Calculated properties

Compound, Space group, Theory, Mean clamped-ion dielectric constant, Long-wavelength refractive index n_∞ averaged over polarisation directions
Ca2ThTeS3, Amm2, DFT-PBEsol, 6.328, 2.516